Computed values

| formula | symmetry | system | functional | remark | result |
|---|---|---|---|---|---|
| La2PdZnAs2O2 | P-4m2 | - | HSEsol+SOC | - | computed energy band gap 0.00 eV |
| In₅NP₄ | No. 160 | +3% uniaxial strain parallel to [0001] | r²SCAN | - | energy relative to the unstrained structure 7.992 meV atom⁻¹; uniaxial stress σ (positive in tension) 3.632 GPa |
| LiBiOSe | No. 129 | (001) in-plane biaxial strain of -2.25% | PBEsol | - | atomic volume 17.0 Å3/atom |
| Zr₂Ta₂SiGe | No. 74 | (001) in-plane biaxial strain of +2% | PBEsol | - | atomic volume 18.5 Å3/atom |
| KLiTa₂O₆ | No. 225 | - | BLYP | - | direction-averaged optical dielectric constant 5.254; directionally averaged long-wavelength refractive index 2.292; Δn (ne − no) 0.000 |
| La₂IrPd | No. 38 | - | PBEsol | - | atomic volume 23.6 Å3/atom |
| Ti₄NbS₅Se₅ | No. 156 | - | rVV10 | - | C33 47.96 GPa; C44 12.89 GPa; isotropic Poisson ratio (VRH) 0.243 |
| NaIrTe₂ | No. 164 | - | RPA@r2SCAN | - | enthalpy of formation -0.60 eV atom⁻¹ |
| NiLi₇ | No. 225 | - | PET-OMat-S (machine-learned potential) | - | atomic volume 15.9 Å3/atom |
| ScZrAuZn | No. 99 | - | PBEsol+SOC | - | density of states within about 0.2 eV of the Fermi energy 0.976 states/eV per atom |
| MoWO4 | P4/mmm | - | PBEsol+SOC | doubtful: a missing or small moment may come from starting with too little spin, or none | magnetic moment 0.00 μB per atom |
| MoF₃ (molybdenum trifluoride) | No. 167 | - | BLYP | not the ground state | enthalpy of formation -2.58 eV atom⁻¹ |
| VWSe3Te | P3m1 | - | HSE06+D3(BJ) | - | C44 27.81 GPa; highest spin magnetic moment among all atomic sites 1.143 μ_B; isotropic Poisson ratio (VRH) 0.216 |
| AgGeSeS2 | C2/m | +3% biaxial strain in the (001) plane | HSE12s | - | computed energy band gap 0.00 eV |
| V₂TiMoSi₄ | No. 25 | - | MACE-MPA-0 (machine-learned potential) | - | atomic volume 13.8 Å3/atom |
| Au₃In | No. 123 | - | r²SCAN | - | mass density 15.47 g/cc; average nearest-neighbor distance 2.812 Å; a 3.665 Å; c-axis lattice parameter 5.643 Å; average of the 12 shortest interatomic distances from the In site 3.051 Å |
| 2H-tungsten ditelluride | - | (0001) plane strained biaxially by +2.4%, remaining dimensions unchanged | LDA | - | lowest q = 0 optical phonon frequency ν_opt (minus sign if imaginary) 24.96 1/cm |
| V₂GaC | No. 194 | +1.2% uniaxial strain parallel to [11-20] | r²SCAN | - | atomic volume 11.9 Å3/atom |
| ScNi₄Pb | No. 65 | in the unit cell of ScNi₄Ga | r²SCAN | - | average nearest-neighbor distance 2.388 Å; average of the 8 shortest interatomic distances from the Pb site 2.459 Å |
| Mg₂SiS₄ | No. 227 | - | BEEF-vdW | - | atomic volume 19.1 Å3/atom |
| Sr₂FeNbO₆ (strontium iron niobate) | No. 225 | - | r²SCAN | not the ground state; doubtful: two programs disagree under PBEsol | atomic volume 12.6 Å3/atom |
| Be₂Hg₂ZnS₅ | No. 119 | -2.4% uniaxial strain parallel to [110] | PBEsol | - | computed energy band gap 0.95 eV |
| HgPbSn₂S₃Se | No. 6 | - | HSE06 | - | computed energy band gap 0.00 eV |
| ScLaPt₂Al₂ | No. 164 | - | mBEEF | - | enthalpy of formation -1.19 eV atom⁻¹ |